Calculated properties

Sc₅Sn₃ [P6₃/mcm] | r²SCAN | bulk modulus: 77 GPa | shear modulus: 56 GPa | modulus of elasticity in tension: 135 GPa
cubic manganese hexafluorozirconate [Fm3̄m] | r²SCAN+U | bulk modulus: 77 GPa | shear modulus: 27 GPa | modulus of elasticity in tension: 74 GPa
LuBiCl₆ [Amm2] | r²SCAN+rVV10 | bulk modulus: 31 GPa | shear modulus: 16 GPa | modulus of elasticity in tension: 41 GPa
ScRhSi₂ [Pnma] | r²SCAN | bulk modulus: 150 GPa | shear modulus: 92 GPa | modulus of elasticity in tension: 229 GPa
Fr2TaOF5 [I4mm] | r²SCAN+rVV10 | bulk modulus: 18 GPa | shear modulus: 5 GPa | modulus of elasticity in tension: 15 GPa
NaCaCrF6 [P312] | r²SCAN+U | bulk modulus: 68 GPa | shear modulus: 31 GPa | modulus of elasticity in tension: 80 GPa
BaB4O7 [C2] | r²SCAN | bulk modulus: 177 GPa | shear modulus: 129 GPa | modulus of elasticity in tension: 312 GPa
Cu₃PtTe₂I₃ [P3m1] | r²SCAN+rVV10 | bulk modulus: 33 GPa | shear modulus: 16 GPa | modulus of elasticity in tension: 41 GPa
Rb₂LiFeO₄ [Cmc2₁] | r²SCAN+U | bulk modulus: 40 GPa | shear modulus: 15 GPa | modulus of elasticity in tension: 40 GPa
Ca3YSb3 [R3c] | r²SCAN+rVV10 | bulk modulus: 48 GPa | shear modulus: 31 GPa | modulus of elasticity in tension: 76 GPa
Y₂SbAs [R3̄m] | r²SCAN+rVV10 | bulk modulus: 74 GPa | shear modulus: 48 GPa | modulus of elasticity in tension: 119 GPa
Ac₂MgSb₄ [P4̄m2] | r²SCAN+rVV10 | bulk modulus: 53 GPa | shear modulus: 26 GPa | modulus of elasticity in tension: 66 GPa
CaBeVN₃ [P2₁] | r²SCAN | bulk modulus: 149 GPa | shear modulus: 69 GPa | modulus of elasticity in tension: 180 GPa
YCu₄In [F4̄3m] | r²SCAN | bulk modulus: 116 GPa | shear modulus: 57 GPa | modulus of elasticity in tension: 148 GPa
Th2Pd2In [P4/mbm] | r²SCAN | bulk modulus: 107 GPa | shear modulus: 34 GPa | modulus of elasticity in tension: 91 GPa
scheelite-type lutetium orthoarsenate | r²SCAN+rVV10 | bulk modulus: 176 GPa | shear modulus: 87 GPa | modulus of elasticity in tension: 224 GPa